Computed values

With r2SCAN+rVV10, we obtain for WF$_{6}$ on NH$_{2}$-functionalized α-cristobalite SiO$_{2}$(101) (4.9 NH$_{2}$ per nm²) (adsorbed as the whole molecule, 0.61 per square nanometre) (remark: the surface is metastable, as it has a lower form) a shortest bond from adsorbate W to surface N of 2.25 Å and a largest change in W-F bond length on adsorption of 0.049 Å.